Q: What does DFT (r2SCAN) give for Al divacancy in aluminum (Al) (Fm-3m, cubic) (remark: not checked against measurements)?
A: The migration volume ΔVm is 0.0 Å³, the ν0 (Vineyard) is 18 THz and the magnitude of the unstable-mode frequency at the saddle point is 1.5 THz.

Task: estimate the DFT (r2SCAN) result for interstitial Ir in Al3Ir (P63/mmc) (remark: not checked against measurements; a lower path may exist; may depend on the cell's size; may not be converged with the cell's size; the crystal distorts easily, so it may depend on the cell).
Answer: ΔVm for basal-plane hops -4.4 Å³, in-plane attempt frequency ν* (Vineyard), basal plane 200 THz and absolute value of the imaginary vibrational frequency at the transition state for diffusion within the basal plane 1.7 THz

Q: What does DFT (r2SCAN) give for a vacancy on the Zr sublattice (VZr) in Zr4Al3 (P6/mmm, hexagonal) (remark: not checked against measurements; uses lower magnetic states in which it wasn't relaxed)?
A: The migration volume along c is -1.9 Å³, the ν* (Vineyard), ∥ c is 2.1 THz and the absolute value of the imaginary vibrational frequency at the transition state for the jump along the c axis is 1.5 THz.

Q: What does DFT (r2SCAN) give for Si on Hf's site paired with one Hf vacancy in hafnium monosilicide (HfSi) (Pnma, orthorhombic) (remark: not checked against measurements; a lower path may exist)?
A: The saddle-point volume minus initial-state volume for a jump along b is 4.2 Å³, the harmonic transition state theory (hTST) attempt frequency for jumps along b is 9.4 THz and the modulus of the imaginary phonon frequency at the saddle-point configuration, jump along [010] is 1.3 THz.

Task: estimate the DFT (r2SCAN) result for interstitial Si in LuSi (Cmcm) (remark: not checked against measurements).
Answer: migration volume along c 6.4 Å³, ν* (Vineyard), ∥ c 3.9 THz and absolute value of the imaginary vibrational frequency at the transition state for the jump along the c axis 2.1 THz

Task: estimate the DFT (r2SCAN) result for V on Al's site paired with one Al vacancy in vanadium trialuminide (Al3V) (I4/mmm, tetragonal) (D0_22 structure) (remark: not checked against measurements; uses lower magnetic states in which it wasn't relaxed).
Answer: ΔVm for basal-plane hops 1.4 Å³, in-plane attempt frequency ν* (Vineyard), basal plane 14 THz and absolute value of the imaginary vibrational frequency at the transition state for diffusion within the basal plane 4.0 THz

Q: What does DFT (r2SCAN) give for interstitial Ca in CaSi2 (R-3m) (remark: not checked against measurements)?
A: The ΔVm for basal-plane hops is 5.6 Å³, the in-plane attempt frequency ν* (Vineyard), basal plane is 66 THz and the absolute value of the imaginary vibrational frequency at the transition state for diffusion within the basal plane is 0.4 THz.

Task: estimate the DFT (r2SCAN) result for a native Al interstitial (Al_i) in HfAl (Cmcm, orthorhombic) (remark: not checked against measurements).
Answer: migration volume along c 3.0 Å³, ν* (Vineyard), ∥ c 30 THz and absolute value of the imaginary vibrational frequency at the transition state for the jump along the c axis 3.1 THz

Q: What does DFT (r2SCAN) give for Al-Zr divacancy in zirconium trialuminide (Al3Zr) (Pm-3m, cubic) (remark: not checked against measurements; a lower path may exist)?
A: The migration volume ΔVm is 5.6 Å³, the ν0 (Vineyard) is 84 THz and the magnitude of the unstable-mode frequency at the saddle point is 2.5 THz.

Task: estimate the DFT (r2SCAN) result for Rh on Al's site paired with one Al vacancy in RhAl (Pm-3m) (remark: not checked against measurements).
Answer: migration volume ΔVm 6.6 Å³, ν0 (Vineyard) 1.6 THz and magnitude of the unstable-mode frequency at the saddle point 5.5 THz

Task: estimate the DFT (r2SCAN) result for a vacancy on the Al sublattice (VAl) in ZrAl (Cmcm, orthorhombic) (remark: not checked against measurements; uses lower magnetic states in which it wasn't relaxed).
Answer: migration volume for diffusion along [100] 3.5 Å³, ν0 (Vineyard), a-axis hop 45 THz and absolute value of the saddle-point imaginary phonon frequency for diffusion along a 4.8 THz

Task: estimate the DFT (r2SCAN) result for La on Si's site paired with one Si vacancy in lanthanum disilicide (LaSi2) (I4_1/amd, tetragonal) (remark: not checked against measurements; uses lower magnetic states in which it wasn't relaxed).
Answer: migration volume along c 10.3 Å³, ν* (Vineyard), ∥ c 86 THz and absolute value of the imaginary vibrational frequency at the transition state for the jump along the c axis 2.9 THz